Simulation summary

With hybrid DFT (HSE06), we obtain for a pair made of a B dopant on a C site and a Si-on-C antisite in 4H-silicon carbide (in its lowest form at each charge) (remark: not checked against measurements) a (0/-) acceptor level above the valence band of 1.48 eV, a pressure coefficient of ε(0/-1) − E_V of 10 meV/GPa and a shift per unit pressure of the (0/-1) trap depth measured from the conduction band edge, E_C − E_T of -7 meV/GPa.
Calculations on a cadmium divacancy in cadmium telluride (in its lowest form at each charge) with hybrid DFT (HSE06) (remark: the pair may not be bound; not checked against measurements) yield a (2-/3-) triple acceptor level above the valence band of 1.37 eV, a pressure coefficient of ε(-2/-3) − E_V of -74 meV/GPa and a shift per unit pressure of the (-2/-3) trap depth measured from the conduction band edge, E_C − E_T of 160 meV/GPa.
With r2SCAN+rVV10 + SOC, we obtain for the P_Cl substitutional defect in freestanding single-layer β-ZrNCl (remark: such values missed their lab check) a (2+/+) double donor level above the valence band of -0.06 eV, a (2+/+) double donor level below the conduction band of 2.25 eV, an ε(+2/+1) vs. vacuum of -7.00 eV, a (+/0) donor level above the valence band of 1.09 eV, a (+/0) donor level below the conduction band of 1.10 eV and an ε(+1/0) vs. vacuum of -5.86 eV.
With DD-r2SCAN, we obtain for Sn on C's site next to interstitial H in C (space group Fd-3m) (net spin 0 μB at charge +1 and 1 μB at charge 0) (remark: the pair isn't bound at some charges) a (+/0) donor level above the valence band of 2.78 eV and a (+/0) donor level below the conduction band of 2.81 eV.
Calculations on a pair made of a C dopant on a Si site and a N-site vacancy in β-silicon nitride (on the N site with 3 Si neighbours at a mean 1.73 Å, net spin 1 μB at charge 0 and 0 μB at charge -1, in a metastable form at charge -1) with DD-r2SCAN yield a (0/-) acceptor level above the valence band of 4.73 eV and a (0/-) acceptor level below the conduction band of 2.22 eV.
With hybrid DFT (HSE06), we obtain for a K dopant on an Al site in Al3GaP4 (space group P-43m) (an ordered alloy) (remark: a charge may not be stable) a (3+/+) transition level above the valence band of 0.03 eV and a (3+/+) transition level below the conduction band of 2.28 eV.
Calculations on a pair made of a Be dopant on a B site and a N-site vacancy in boron nitride (space group F-43m) (in its lowest form at each charge) with hybrid DFT (HSE06) (remark: not checked against measurements) yield a (+/0) donor level above the valence band of 1.10 eV, a pressure coefficient of ε(+1/0) − E_V of -19 meV/GPa and a shift per unit pressure of the (+1/0) trap depth measured from the conduction band edge, E_C − E_T of 22 meV/GPa.
With hybrid DFT (HSE06), we obtain for a Sr dopant on a Zr site in orthorhombic perovskite lead zirconate (space group Pbam) (remark: the host's gap is unsure) a (0/2-) transition level above the valence band of 0.78 eV and a (0/2-) transition level below the conduction band of 3.15 eV.
With hybrid DFT (HSE06), we obtain for a C dopant on an O site in monoclinic zirconia (space group P21/c) (on the O site with 3 Zr neighbours at a mean 2.09 Å, net spin 0 μB at charge +4 and 1 μB at charge +3) (remark: it has rearranged away from the named sites) a (4+/3+) transition level above the valence band of 2.60 eV and a (4+/3+) transition level below the conduction band of 2.69 eV.
Calculations on free-standing 1T-SnSe2 monolayer with Sb at the Se site with dielectric-dependent range-separated hybrid r2SCAN (remark: the defect holds the carrier little better than the perfect sheet does; the same atoms are lower as another defect; such values missed their lab check) yield a (2+/+) double donor level above the valence band of 0.04 eV, a (2+/+) double donor level below the conduction band of 2.32 eV and an ε(+2/+1) vs. vacuum of -7.01 eV.
With DD-RSH-CAM, we obtain for an interstitial As atom in zircon-type ZrSiO4 (remark: a lower state may be missing; an unsure finite-size correction; this method missed its lab check) a (5+/3+) transition level above the valence band of 3.06 eV and a (5+/3+) transition level below the conduction band of 4.93 eV.
With r2SCAN+rVV10 + SOC, we obtain for an adatom of Al on free-standing monolayer SnO (remark: the same atoms are lower as another defect; such values missed their lab check) a (0/-) acceptor level above the valence band of 2.48 eV, a (0/-) acceptor level below the conduction band of 0.93 eV and an ε(0/-1) vs. vacuum of -3.38 eV.
Calculations on a Cd dopant on a Ga site in gallium antimonide with hybrid DFT (HSE06) (remark: an unsure finite-size correction; spin-orbit coupling matters here, and is left out; may be too deep; not checked against measurements) yield a (0/-) acceptor level above the valence band of 0.11 eV and a (0/-) acceptor level below the conduction band of 0.77 eV.
With HISS, we obtain for C on Al's site in wurtzite AlN (space group P63mc) (net spin 1 μB at charge -2 and 0 μB at charge -3, in a metastable form at charge -2) (remark: one charge is never the lowest (negative U); this method missed its lab check) a (2-/3-) triple acceptor level above the valence band of 5.13 eV and a (2-/3-) triple acceptor level below the conduction band of 1.49 eV.
Calculations on a pair made of an Y dopant on a La site and interstitial O in hexagonal lanthanum oxide (space group P-3m1) (in its lowest form at each charge) with DFT (r2SCAN) (remark: not checked against measurements) yield a (2+/0) transition level above the valence band of 0.25 eV, a pressure coefficient of ε(+2/0) − E_V of -28 meV/GPa and a shift per unit pressure of the (+2/0) trap depth measured from the conduction band edge, E_C − E_T of 30 meV/GPa.
With r2SCAN+rVV10 + SOC, we obtain for Ni substituting for Mo adjacent to V_S in free-standing monolayer 2H-MoS2 (remark: such values missed their lab check) a (+/0) donor level above the valence band of 0.14 eV, a (+/0) donor level below the conduction band of 1.58 eV, an ε(+1/0) vs. vacuum of -5.98 eV, a (0/-) acceptor level above the valence band of 1.34 eV, a (0/-) acceptor level below the conduction band of 0.39 eV and an ε(0/-1) vs. vacuum of -4.78 eV.